DFT results

formula & space group & case & method & remark & result \\
\hline
tetragonal LaCoSi3 & I4mm, #107 & (001) face, outermost layer La, subsurface Si & DFT (r2SCAN) & - & workfunction 2.51 eV \\
tetragonal CuIn3P2S2 & P-4m2, #115 & (114) face, outermost layer CuIn3P2S2, subsurface CuIn3P2S2 & DFT (r2SCAN) & - & outward relaxation of surface P atoms relative to the slab center 0.30 Å; outward relaxation of surface Cu atoms relative to the slab center -0.61 Å \\
B2 PdCu & Pm-3m, #221 & (111) face, outermost layer a half layer of Pd, subsurface Cu & DFT (r2SCAN) & - & isotropic surface stress f (tensile positive) 1.3 N/m \\
monoclinic HfO2 & P21/c & Nb on Hf's site next to Sc on Hf's site & hybrid DFT (HSE06) & - & ε(+/0) − E_v 0.36 eV; E_c − ε(+/0) 5.33 eV; ε(0/-) − E_v 4.00 eV; E_c − ε(0/-) 1.69 eV; ε(-/2-) − E_v 4.73 eV; E_c − ε(-/2-) 0.95 eV \\
Lu2Si2O7 & P43212 & (001) surface, ending in half a plane of Lu2Si2O2 over O, O, O, O, O, Lu2Si2O2, O, O, O, O, O, Lu2Si2O2, O, O, O, O, O and Lu2Si2O2, from the bulk band edges & DFT (r2SCAN) & - & IP 6.51 eV \\
Cu2HgSiTe3Se & Cm & F on Te's site, site 2a at 0.64 0 0.21 & r2SCAN+rVV10 with HSE06 band edges & further charges may be stable & ε(+/-) − E_v 0.44 eV; E_c − ε(+/-) 0.26 eV \\
monoclinic Na2S2O3 & P21/c, #14 & vacancy on the S sublattice, on the 4e position, fractional coordinates 0.29, 0.1, 0.48 & r2SCAN with HSE06 band edges & - & ZPL energy for hole capture by the -1 charge state 4.32 eV; d_FC (hole capture, initial charge state -1) 2.15 eV; average phonon energy ⟨ħω⟩ for hole trapping at a defect of charge -1 37 meV; lower bound on the electron–phonon coupling strength (Huang–Rhys S) for hole capture at defect charge -1 57.6; classical hole capture barrier (q = -1) 0.54 eV; luminescence peak if a centre of charge -1 captures a hole radiatively 2.16 eV \\
orthorhombic Ba4Ti3O10 & Fmm2, #42 & - & DFT (r2SCAN) & - & calculated electronic band gap 2.73 eV \\
triclinic C22H18CuN10O14S4 & P-1, #2 & (10-1) face, outermost layer 2 H (out of OH2), subsurface S, C, O (out of OH2) and C, from the bulk band edges & r2SCAN+rVV10 & - & IP 5.65 eV \\
orthorhombic YOF & Pnma, #62 & (100) face, outermost layer O, subsurface Y, from the bulk band edges & DFT (r2SCAN) & - & IP 5.87 eV \\
BaHf(PO4)2 & C2/m & neutral Ba vacancy, Ba-rich & DFT (r2SCAN) & - & ΔE_f without atomic relaxation 12.64 eV; total moment difference (final − initial) 2 Bohr magnetons \\
ZnGeO3 ilmenite & - & vacancy on the Ge sublattice, in the growth environment that most promotes this defect & r2SCAN with HSE06 band edges & - & defect formation energy of the +1 charge state for E_F at the valence band edge 5.22 eV; defect formation energy of the 0 charge state for E_F at the valence band edge 7.04 eV; defect formation energy of the -3 charge state for E_F at the valence band edge 13.89 eV; defect formation energy of the -4 charge state for E_F at the valence band edge 16.97 eV \\
Mg2CdS3 & Fdd2 & Li on Mg's site, site 8a at 0 0 0.5 & r2SCAN with HSE06 band edges & - & PL FWHM (300 K, electron capture, initial charge 0) 0.50 eV \\
rutile TiO2 & - & V_O-mediated N_O diffusion, +1 charge state & RPA+ on HSE06's orbitals & The test that the top is a first-order saddle didn't settle; this method missed its lab check & migration barrier in all three dimensions 1.46 eV \\
monoclinic C6H4Ag2N2O5 & P21/c, #14 & vacancy on the H sublattice, on the 4e position, fractional coordinates 0.16, 0.51, 0.37 & r2SCAN+rVV10 with HSE06 band edges & - & ε(+/0) − E_v 0.57 eV; E_c − ε(+/0) 2.32 eV; ε(0/-) − E_v 1.57 eV; E_c − ε(0/-) 1.32 eV \\
enargite-type Cu3PSe4 & - & (100) face, outermost layer a half layer of Cu2Se2, subsurface CuPSe2, from the bulk band edges & DFT (r2SCAN) & - & IP 5.42 eV \\
scheelite-type CaMoO4 & I41/a & Ca on Mo's site & r2SCAN with HSE06 band edges & - & ε(+/0) − E_v 1.93 eV; E_c − ε(+/0) 2.95 eV; ε(0/-) − E_v 1.99 eV; E_c − ε(0/-) 2.89 eV; ε(-/2-) − E_v 2.57 eV; E_c − ε(-/2-) 2.32 eV \\
sulvanite-type Cu3TaS4 & P-43m, #215 & substitutional Mg impurity at the Cu site, in the growth environment that most promotes this defect & r2SCAN with HSE06 band edges & further charges may be stable & defect formation energy of the +1 charge state for E_F at the valence band edge 0.22 eV; defect formation energy of the -1 charge state for E_F at the valence band edge 5.61 eV \\
monoclinic Cu2SiTe3 & Cc, #9 & substitutional Mn impurity at the Cu site, Wyckoff site 4a, x = 0.01, y = 0.25, z = 0.5 & r2SCAN+rVV10 with HSE06 band edges & - & ε(+/0) − E_v 0.75 eV; E_c − ε(+/0) 0.12 eV \\
Sr3Ta6Si4O26 & P-62m & Ta vacancy & r2SCAN with HSE06 band edges & further charges may be stable & ε(3+/2+) − E_v 1.06 eV; E_c − ε(3+/2+) 3.65 eV; ε(2+/0) − E_v 1.67 eV; E_c − ε(2+/0) 3.03 eV; ε(0/5-) − E_v 2.23 eV; E_c − ε(0/5-) 2.47 eV \\
YPdGa & Pnma & (100) surface, ending in Y over Ga & DFT (r2SCAN) & - & surface energy σ 1.43 J/m2 \\
tetragonal Ba2HfTiO6 & P4mm, #99 & substitutional K impurity at the Ba site, in the growth environment that most promotes this defect & r2SCAN with HSE06 band edges & further charges may be stable & defect formation energy at mid-gap -0.25 eV \\
MgZn7O8 & P3m1 & Li on Mg's site, in the growth that favours it most & r2SCAN with HSE06 band edges & further charges may be stable & defect formation energy at mid-gap 0.66 eV \\
monoclinic C18H18Br2N2 & P21/c, #14 & - & r2SCAN+rVV10 & - & heat of formation -0.01 eV atom⁻¹ \\